{"compound": "MgMnGa₄Se₈ (magnesium manganese gallium selenide)", "space_group": "C2", "method": "r²SCAN+rVV10", "remark": "without LO-TO splitting", "highest Γ-point phonon frequency [cm⁻¹]": 298}
{"compound": "Ca₂CrO₇P", "space_group": "Cm", "method": "r²SCAN+U", "remark": "without LO-TO splitting", "highest Γ-point phonon frequency [cm⁻¹]": 1064}
{"compound": "FeSb2O6", "space_group": "P42/mnm", "method": "r²SCAN+U", "remark": "without LO-TO splitting", "highest Γ-point phonon frequency [cm⁻¹]": 776}
{"compound": "Li₂Cr₂O₇·2H₂O", "space_group": "C2/c", "method": "DFT (r2SCAN)", "remark": "without LO-TO splitting", "highest Γ-point phonon frequency [cm⁻¹]": 3551}
{"compound": "Pt-In compound PtIn", "space_group": "C2/m", "method": "DFT (r2SCAN)", "remark": "without LO-TO splitting", "highest Γ-point phonon frequency [cm⁻¹]": 210}
{"compound": "CuMgPdF₆ (copper magnesium palladium fluoride)", "space_group": "P4₂nm", "method": "DFT (r2SCAN)", "remark": "has imaginary modes; without LO-TO splitting", "highest Γ-point phonon frequency [cm⁻¹]": 525}
{"compound": "In₃CuSb₂Te₂", "space_group": "P-4m2", "method": "r²SCAN+rVV10", "remark": "without LO-TO splitting", "highest Γ-point phonon frequency [cm⁻¹]": 187}
{"compound": "Bi₄MgO₉ (bismuth magnesium oxide)", "space_group": "P2/c", "method": "DFT (r2SCAN)", "remark": "without LO-TO splitting", "highest Γ-point phonon frequency [cm⁻¹]": 671}
{"compound": "Mn3Co4Ga", "space_group": "I4/mmm", "method": "DFT (r2SCAN)", "remark": "without LO-TO splitting", "highest Γ-point phonon frequency [cm⁻¹]": 311}
{"compound": "Ba2MgS3", "space_group": "Pnma", "method": "r²SCAN+rVV10", "remark": "without LO-TO splitting", "highest Γ-point phonon frequency [cm⁻¹]": 368}
{"compound": "RuAsTe", "space_group": "P2₁/c", "method": "DFT (r2SCAN)", "remark": "without LO-TO splitting", "highest Γ-point phonon frequency [cm⁻¹]": 294}
{"compound": "MgTiF₆ (magnesium titanium fluoride)", "space_group": "Fm-3m", "method": "DFT (r2SCAN)", "remark": "has imaginary modes; without LO-TO splitting", "highest Γ-point phonon frequency [cm⁻¹]": 681}
{"compound": "Mg-Al compound Mg₂Al₁₇", "space_group": "R-3m", "method": "DFT (r2SCAN)", "remark": "without LO-TO splitting", "highest Γ-point phonon frequency [cm⁻¹]": 438}
{"compound": "PbC₁₀N₂H₈Br₂", "space_group": "C2/m", "method": "r²SCAN+rVV10", "remark": "without LO-TO splitting", "highest Γ-point phonon frequency [cm⁻¹]": 3196}
{"compound": "CaP₄O₁₁", "space_group": "P2₁/c", "method": "DFT (r2SCAN)", "remark": "without LO-TO splitting", "highest Γ-point phonon frequency [cm⁻¹]": 1399}
{"compound": "BaCa₃F₈ (barium calcium fluoride)", "space_group": "Pm-3m", "method": "DFT (r2SCAN)", "remark": "without LO-TO splitting", "highest Γ-point phonon frequency [cm⁻¹]": 401}